Computed values

Formula	Symmetry	System	Functional	Remark	Result
β-Si3N4(0001) slab terminated by 6.0 NH2 and 6.0 NH per square nanometer of surface	-	Cl atom (in a molecule with no bond to the surface; bonded to Cl; accepting an H bond from N) of intact adsorbed Cl2, adsorption density 0.67 nm⁻²	r2SCAN ΔSCF on r2SCAN+rVV10 geometries	not checked against measurements	initial-state part of the Cl 2p3/2 shift (relative to Cl bonded to Cl in gaseous Cl2) -1.74 eV
zircon-type HfSiO4	-	manganese at an interstitial site	r2SCAN with HSE06 band edges	a lower state may be missing; less sure for a partly filled d or f shell; an unsure finite-size correction; the host's gap may be too narrow	transition level above valence band (+4/+3) 1.09 eV; transition level below conduction band (+4/+3) 6.16 eV; transition level above valence band (+3/+2) 2.09 eV; transition level below conduction band (+3/+2) 5.16 eV
amorphous In-Ga-Zn oxide (In:Ga:Zn = 4:1:1)	-	O atom (bonded to 2 In, 1 Ga and 1 Zn; 3.52 Å from the defect) at an O vacancy (charge 0; the missing O was bonded to 2 In, 1 Ga and 1 Zn; nearest metals Zn at 1.7 Å, Ga at 2.0 Å, In at 2.4 Å, In at 2.6 Å and Ga at 3.2 Å)	DFT-r2SCAN	not checked against measurements; a learned potential made the glass; with the core hole its sign may differ	initial-state O 1s binding-energy shift (relative to its element's mean in the defect-free film) 0.71 eV; initial-state O 1s binding-energy shift (relative to the same atom without the defect) 0.07 eV
amorphous In-Ga-Zn-O (In:Ga:Zn = 1:1:4)	-	O atom (bonded to 2 In and 2 Zn; 2.74 Å from the defect) at interstitial H (charge -1; as H on metal; nearest metals In at 1.8 Å, In at 2.1 Å, Zn at 2.2 Å, Zn at 2.4 Å and Zn at 3.2 Å)	DFT-r2SCAN	such values missed their lab check; a learned potential made the glass; usually not the lowest form at this charge; the sign means little, as η is near 1	quadrupole coupling C_Q of ¹⁷O -1.38 MHz; field-gradient asymmetry η 1
tantalum arsenide TaAs	I4_1md, No. 109	substrate-free layer, 1.17 nm thick, parallel to the (001) plane, 8 atomic layers thick, inequivalent surfaces, Ta-terminated top covered by an ordered nitrogen overlayer at 8.4 atoms nm⁻², T = 300 K, current ∥ the less conductive in-plane ⟨100⟩ axis	PBEsol on rescaled r2SCAN geometries	not checked against measurements	ballistic conductance per width 5.15 G₀/nm; ballistic conductance per cross-sectional area 0.343 ×10¹⁵ S/m²; ratio to the bulk's ballistic conductance per area 8.45; ratio to the bulk's conductivity (at the same constant relaxation time) 5.77
amorphous In-Ga-Zn oxide (In:Ga:Zn = 2:1:3)	-	O atom (neighbours Zn at 2.06 Å (which has 4 O), Zn at 2.13 Å (5 O), In at 2.14 Å (5 O), In at 2.16 Å (6 O)), defect-free, quenched sample 4, 1 eV broadening, energy scale calibrated to ZnO's measured peak	r2SCAN with a full core hole	such values missed their lab check; a learned potential made the glass	onset of the O K-edge absorption (where the cross-section reaches 0.25 Mb) 531.10 eV; centroid of the O K-edge absorption (over 528 to 548 eV) 538.41 eV; peak energy of the O K-edge absorption (1st of 3 peaks) 532.6 eV; peak energy of the O K-edge absorption (2nd of 3 peaks) 540.2 eV; peak energy of the O K-edge absorption (3rd of 3 peaks) 543.2 eV
α-Ga2O3 (R-3c) with W at 6.25% of the Ga positions and a dopant density of 2.6 × 10²¹ /cm³	-	periodically repeated neutral dopants, lattice constants fixed at the undoped r2SCAN values, no SOC	HSE06 on r2SCAN geometries	not checked against measurements	mean energy of the minority-spin W d level in the conduction band (above the valence band edge) 7.48 eV; bottom of the minority-spin W d level in the conduction band (above the valence band edge) 7.30 eV; top of the minority-spin W d level in the conduction band (above the valence band edge) 7.73 eV; filling of the minority-spin W d level in the conduction band 0.0 %; share on W of the minority-spin W d level in the conduction band 67 %
Sb2Te3	R-3m	tetradymite structure, in tension along [2-1-10], other stresses relaxed	r2SCAN+rVV10	-	volume change (at 1% tensile strain) 0.4 %; volume change (at 2.5% tensile strain) 0.8 %; volume change (at 5% tensile strain) 1.4 %
argutite (GeO2)	-	yttrium-for-germanium substitution, total spin moment of 2 μB in the +1 charge state and 1 μB in the 0 charge state	HISS	this method missed its lab check	transition level above valence band (+1/0) 0.73 eV; transition level below conduction band (+1/0) 4.31 eV
a-In-Zn-O (cation ratio In:Zn = 1:3)	-	Zn atom (bonded to 5 O; 3.62 Å from the defect) at an O vacancy (charge +2; the missing O was bonded to 1 In and 3 Zn; nearest metals Zn at 2.3 Å, In at 2.3 Å, Zn at 2.6 Å, Zn at 2.7 Å and Zn at 2.7 Å)	DFT-r2SCAN	such values missed their lab check; a learned potential made the glass; the sign means little, as η is near 1	quadrupole coupling C_Q of ⁶⁷Zn 20.1 MHz; field-gradient asymmetry η 0.96
amorphous InGaZnO4 of low density (5.53 g/cm³)	-	In atom (neighbours O at 2.10, 2.10, 2.19, 2.21, 2.22 and 2.35 Å; nearest metal In at 3.23 Å; 4.65 Å from the defect) at an O vacancy with one H 2.4 Å away (charge 0; as H on metal; the missing O was bonded to 2 In and 1 Zn; the metals nearest to the vacant site are In at 1.9 Å, In at 2.3 Å, Zn at 2.4 Å, In at 3.2 Å and Zn at 3.3 Å)	LAK on r2SCAN geometries	not checked against measurements; a learned potential made the glass; the isotropic part lacks core polarization; this form is never the stable one in HSE06	isotropic ¹¹⁵In hyperfine coupling 62.5 MHz; principal ¹¹⁵In hyperfine value (smallest in size) 61.2 MHz; principal ¹¹⁵In hyperfine value (middle in size) 62.0 MHz; principal ¹¹⁵In hyperfine value (largest in size) 64.2 MHz
a-In-Ga-O (cation ratio In:Ga = 1:5)	-	O atom (bonded to 2 In and 2 Ga; 3.31 Å from the defect) at an O vacancy (charge 0; the missing O was bonded to 1 In and 2 Ga; nearest metals Ga at 1.5 Å, In at 1.8 Å, Ga at 2.3 Å, Ga at 3.2 Å and Ga at 3.4 Å)	LAK on r2SCAN geometries	such values missed their lab check; a learned potential made the glass	quadrupole coupling C_Q of ¹⁷O 2.02 MHz
a-In-Zn-O (cation ratio In:Zn = 1:5)	-	H atom (of a hydroxyl; nearest O at 0.977 and 2.07 Å; its O has Zn at 2.04 Å (which has 4 O), Zn at 2.06 Å (4 O), Zn at 2.09 Å (4 O)) at interstitial H (charge -1; as a hydroxyl; nearest metals Zn at 2.4 Å, Zn at 2.4 Å, Zn at 2.5 Å, Zn at 2.6 Å and Zn at 2.6 Å)	LAK on r2SCAN geometries	such values missed their lab check, which had only other elements; a learned potential made the glass; it may ionize in a larger cell; metals trap two of the electrons, and in HSE06 such forms are almost never as stable as charge +1; includes a lasting rearrangement of the glass	quadrupole coupling C_Q of ²H 0.258 MHz; field-gradient asymmetry η 0.01
unsupported 6-cation-layer Hf0.5Zr0.5O2 (101) slab cleaved from the tetragonal P42/nmc phase	-	indices on the 3.6×3.6×5.2 Å cell, Hf/Zr in alternate planes, no passivation, 1 Mg_Hf and 1 V_O per 45 Å² supercell, dopants directly beneath the surface cation layer	r2SCAN+rVV10	this method missed its lab check; the doped film is only metastable; includes the doped film's leaving its phase with the dopants in the middle	segregation energy from the film's middle (negative if favorable) -0.183 eV per Mg
monoclinic HfO2	-	niobium-for-hafnium substitution adjacent to a calcium-for-hafnium substitution, lowest-energy configuration for each charge state	DD-r2SCAN	not checked against measurements	transition level above valence band (-1/-2) 4.68 eV; pressure coefficient of the transition level's height above the valence band (-1/-2) 24 meV/GPa; pressure coefficient of the transition level's depth below the conduction band (-1/-2) -17 meV/GPa
hexagonal BN	-	oxygen-for-nitrogen substitution adjacent to a boron-on-nitrogen antisite, at the measured lattice, charge 0, spin 1/2, about C1 symmetry, nucleus: N with 3 B at 1.44 to 1.45 Å, 3.27 Å from the atom with the most spin, the lower in isotropic coupling's size of 2 such	PBEsol on HSE06 geometries	-	isotropic ¹⁴N hyperfine coupling a 2.82 MHz; axial ¹⁴N hyperfine coupling b (A∥ = a + 2b) 0.76 MHz; quadrupole coupling eQVzz/h of ¹⁴N 0.14 MHz; net spin on the atom (in its Voronoi cell) 0.016 electrons
the aqueous oxidation of the Si-C bond of Si(OH)F2-CH3 (a cluster model of a low-k organosilicate) by H2O2	-	3 further explicit waters, etchant at 1 mol/L, multistep oxidation	ωB97M-V/SMD//B3LYP-D4	this method missed its lab check; probably too high, as this functional overestimates saddles with a long O-O bond	Gibbs energy barrier at 25 °C (largest rise from the reactants or any minimum reached first) 147.0 kJ/mol; log10 of the Eyring rate per bond in s⁻¹ (25 °C, 1 mol/L of etchant) -13.0; log10 of the second-order Eyring rate constant per bond in L mol⁻¹ s⁻¹ (25 °C, dilute limit) -13.0
Nb4N3	I4/mmm	Mg migration by the vacancy mechanism, on Nb's site, paired with a vacancy of Nb	optB86b-vdW on r2SCAN geometries	the same calculation in r2SCAN missed its lab check	activation energy of diffusion at a fixed vacancy concentration 3.35 eV
one Cl atom on free-standing monolayer H-phase MoS2 with the closest cross-face pair of S vacancies	-	where the atom lands	HSE06-D3(BJ) on r2SCAN+rVV10 geometries	-	net spin moment 1 μB; size of the largest atomic moment that opposes the main one (in its PAW sphere) 0.28 μB; size of the largest atomic moment (in its PAW sphere) 0.62 μB; calculated gap between the filled and empty levels at Γ (in a periodic sheet of 79 atoms) 1.26 eV
gaseous Si(OMe)3(OCH2CF3)	-	name: trimethoxy(2,2,2-trifluoroethoxy)silane	binary-encounter-Bethe (BEB) theory on G0W0 levels//ωB97X-D3(BJ)	not checked against measurements	electron energy at the peak of the ionization cross section 92 eV
short-circuited TiN(111)/Al0.67Sc0.33N(0001)/TiN(111) capacitor with a wurtzite film and Ti-terminated electrodes	-	8 cation planes thick, ordered alloy with zigzag chains of the rarer cation, rock-salt TiN strained to fit the film, single domain, with In in place of all the outermost cations at its top interface, polarized away from the top interface, at the interface that the polarization points away from	r2SCAN+rVV10	not checked against measurements; the electrode is strained by up to 5.6%; an interface reacted	distance from the film's outermost cations to the electrode's first plane 3.28 Å; buckling of the electrode's first plane 0.14 Å; Bader charge of the nearer half of the electrode 12.91 e/nm²; mean Bader charge of the film's outermost N -1.48 e; greatest height of the film's N beyond its outermost cations 2.22 Å
wurtzite GaN	P63mc	Mn on Ga's site next to S on N's site, charge +1, spin 2, about Cs symmetry, nucleus: Ga with 4 N at 1.93 to 1.96 Å, 3.28 Å from the atom with the most spin, mean of 2 alike	DFT-HSE06	the isotropic part lacks core polarization	isotropic ⁶⁹Ga hyperfine coupling a 17.1 MHz; axial ⁶⁹Ga hyperfine coupling b (A∥ = a + 2b) 1.11 MHz
surface-hydroxylated m-ZrO2(-111) (4.5 OH_br/nm²)	-	surface O atom (bonded to H and Zr; accepting an H bond from O; 0.4 Å above the adsorbate-free surface's top heavy atom) beside reacted dicobalt hexacarbonyl tert-butylacetylene (rearranged), adsorption density 0.75 nm⁻²	r2SCAN ΔSCF on r2SCAN+rVV10 geometries	its lab check passed, but had no case like this; other products may be lower	core-level O 1s binding energy (from the vacuum level of the adsorbate-free surface, calibrated to one measured line) 535.23 eV; core-level O 1s binding-energy shift (relative to the substrate's own line) 0.57 eV; initial-state part of the O 1s shift (relative to the substrate's own line) -0.39 eV; final-state (screening) part of the O 1s shift (relative to the substrate's own line) 0.96 eV
diamond-cubic Ge	-	lattice vacancy adjacent to carbon at a substitutional site, at the measured lattice, charge -2, spin 1, about Cs symmetry, nucleus: Ge with 1 C at 1.99 Å and 3 Ge at 2.48 to 2.51 Å, 1.99 Å from the atom with the most spin, mean of 3 alike	DFT-HSE06	the isotropic part lacks core polarization	isotropic ⁷³Ge hyperfine coupling a 6.37 MHz; axial ⁷³Ge hyperfine coupling b (A∥ = a + 2b) -0.25 MHz
ordered Hf0.5Zr0.5O2	Pc, No. 7	oxygen vacancy adjacent to a scandium-for-hafnium substitution, polar orthorhombic phase, Hf and Zr in alternate (001) planes, charge 0, spin 1/2, on the O site with 2 Hf and 1 Zr at a mean 2.11 Å, about C1 symmetry, nucleus: Hf with 6 O at 2.02 to 2.22 Å, 3.61 Å from the atom with the most spin	r2SCAN on HSE06 geometries	-	net spin on the atom (in its Voronoi cell) 0.152 electrons
reaction Ta(NH3)Cp(CO)2* → Ta(NH2)Cp(CO)2* + H* on N-terminated ε-TaN(10-11)	-	-	harmonic transition-state theory on rev-vdW-DF2	this method missed its lab check on barriers; a bond is so stretched that an adsorbate may be little more than its pieces; a pose with a barely broken bond is lower	log10 of the forward rate constant in s⁻¹ (200 °C) 6.6; log10 of the forward rate constant in s⁻¹ (300 °C) 7.6; log10 of the forward rate constant in s⁻¹ (400 °C) 8.3
aluminum vacancy near the Al2O3/Al0.25Ga0.75N(0001) interface	-	in Al0.25Ga0.75N, 4.1 Å from interface 2 (Al0.25Ga0.75N (000-1), N face, against Al2O3), 4 N neighbours	HISS	one site in one model; the defect moves or rebonds away from this site; not converged with the cell's size; the same calculation in HSE06 missed its lab check	transition level above valence band of Al0.25Ga0.75N (+4/+3) 0.85 eV
phosphorus interstitial in the subsurface region of Pd(100)	-	1.6 P atoms/nm², lowest-energy site within 2.15 Å below the surface	rev-vdW-DF2	a host atom moved far off its site; metastable, as a structure with a displaced host atom lies lower	vibrational frequency of P in the fixed host (lowest of three modes) 286 cm⁻¹; vibrational frequency of P in the fixed host (middle of three modes) 286 cm⁻¹; vibrational frequency of P in the fixed host (highest of three modes) 427 cm⁻¹
an O vacancy with added F near the interface of Al2O3 on 4H-SiC(0001)	-	0.8 Å into the amorphous Al2O3 from interface 1, the Si face, (0001), of 4H-SiC against Al2O3	DFT-r2SCAN	one site in one model; shallow levels aren't counted; includes a wider rearrangement of the stack	stable charge with the Fermi level at the VBM of 4H-SiC 1 e; stable charge with the Fermi level at the CBM of 4H-SiC -1 e
PtSe2 under ZrSSe (Se-Zr-S from the bottom), AbC BaC-stacked bilayer	-	bottom-up stacking notation, uppercase anions, strained into a commensurate 1×1 cell	rev-vdW-DF2	not checked against measurements	valence band maximum relative to the vacuum above -5.741 eV; conduction band minimum relative to the vacuum above -5.357 eV
Be and Ge co-doped wurtzite GaN (16.7% and 16.7% of cation sites, respectively)	-	fully relaxed, single Ga32Be8Ge8N48 SQS	DFT-HSE06	not checked against measurements	longitudinal sound speed along c at open circuit 8.37 km/s
α-cristobalite SiO2(101) with 4.9 single silanols per nm²	-	band of the Si-O stretch of OH bonded to Si (mixed with the motion of the slab's own bonds; bend of OH bonded to Si; 2 modes per cell) at the reacting site before the step O-SiMe3* + MgCp2 → O-Mg(C5H5)* + Si(C5H5)Me3 (earlier: SiMe3(NMe2) binds at O-H and loses NMe2 as HNMe2), 1.6 nm² cell	r2SCAN+rVV10	such values missed their lab check in r2SCAN+rVV10	harmonic wavenumber (intensity-weighted mean) 971 cm-1; harmonic wavenumber with D in place of H 939 cm-1